formula & space group & case & method & remark & result \\
\hline
Li5Ni3N3 & P-62m & - & PBEsol + Boltzmann transport & the same calculation in r2SCAN missed its lab check & ρph along the a axis at 373 K 73.8 μΩ cm; ρph along the c axis at 373 K 1.49 μΩ cm; direction-averaged phonon-limited resistivity at 373 K 4.31 μΩ cm \\
Al,Ta-codoped polar orthorhombic ZrO2 (Pca2₁) with 6.25% Al and 6.25% Ta on the cation sites & - & σ = 0, one Zr28Al2Ta2O64 SQS supercell, coherent polarization reversal with polar/spacer layer exchange & LDA & not checked against measurements & E_reversed − E_initial (dopants fixed in place) 9.1 meV per formula unit; c-axis spontaneous polarization, half the polarization change on switching 51.4 μC/cm2 \\
ferroelectric orthorhombic HfO2 & - & V_Hf–V_O, charge -1, spin 1/2, on the O site with 3 Hf at a mean 2.10 Å, about C1 symmetry, nucleus: O with 3 Hf at 2.09 to 2.10 Å, 2.71 Å from the atom with the most spin & HSE06 & this charge is never the stable one; the electron may be partly the host's own & isotropic part of the ¹⁷O hyperfine tensor -5.32 MHz; ¹⁷O dipolar hyperfine coupling T (A∥ = a_iso + 2T) -3.60 MHz; oxygen-17 quadrupole coupling constant (QCC) 1.39 MHz; electric field gradient asymmetry parameter 0.55; atomic spin population (Voronoi partitioning) 0.019 electrons; s-projected spin magnetization within the atom's PAW sphere 0.001 electrons \\
indium substituting for gallium at the 180-degree domain wall on (10-10) in wurtzite GaN & - & zigzag-type IDB*, defect charge state 0, defect coverage of one per 99 Å² of wall & r2SCAN+rVV10 & - & minimum In bond length at the lowest-energy domain-wall site 2.10 Å; QB(In), lowest-energy site at the wall 1.58 e; shortest indium bond in the energetically preferred domain 2.10 Å; net Bader charge of In in the lower-energy domain 1.58 e \\
Al-terminated θ-CuAl2(100) under a thin melt-quenched SiO2 layer & - & layer of 39 atoms per nm², mean of 2 samples, cut with its top layer 1.09 Å above the next (Al) layer, 115 Å² surface cell & r²SCAN & a learned potential made the layer; the bare face reconstructs in this cell & mean Al-O bond length at the interface with the substrate, added-atom bonds only 1.83 Å; mean Al-Si bond length at the interface with the substrate, added-atom bonds only 2.58 Å \\
F segregated to the coincidence interface between Mo(110) and Ru(0001) & - & Γ = 1/1.05 atoms/nm², 15:16 interface supercell, twisted by 24.7°, Ru lattice strained 3% and 0.9% & RPBE & the same calculation in r2SCAN missed its lab check; an idealized interface, with no sites tried inside the Ru & change in Griffith work of interfacial separation per solute atom (Rice-Wang, negative if embrittling), solute on the ruthenium fracture surface -2.88 eV \\
a-SiO2 with an OH site density of 4.1 sites/nm² & - & reaction [C5H9O2]* + Mo(CO)6 → [C5H9O2]Mo(CO)5* + CO at a full inhibitor layer of pivalic acid (bound by tBuCOOH + OH* → C5H9O2* + H2O; 2.8 per nm²), less one molecule per cell,, simulation cell cross-section 1.45 nm² & HSE06-D3(BJ)//r2SCAN+rVV10 & not checked against measurements; one patch of a glass that a learned potential made; the separated products may be too high; the slab has a lower form & reaction energy from the separated reactants to the separated products 0.40 eV \\
diamond cubic Si & - & Se_Si, charge +1, spin 1/2, about Td symmetry, nucleus: Si with 4 Si at 2.35 to 2.36 Å, 3.71 Å from the atom with the most spin, mean of 12 alike & r2SCAN on HSE06 geometries & - & atomic spin population (Voronoi partitioning) 0.009 electrons \\